Q: What does r2SCAN+rVV10 give for rhombohedral GaZnSrBa (R3m)?
A: The interband contribution to ε_2 at 3 eV is 3.9 and the interband contribution to ε_2 at 5 eV is 3.5.

Q: What does DFT (r2SCAN) give for hexagonal K4Er(P3O9)2Cl·3H2O (P63/m)?
A: The VB1–VB2 splitting is 0.02 eV.